Q: What does DFT (r2SCAN) give for FeCo3Al4 (space group P4/mmm)?
A: The max. atomic moment is 1.70 Bohr magnetons, the μ0M is 0.10 T and the absolute value of the spin polarization at EF is 41 %.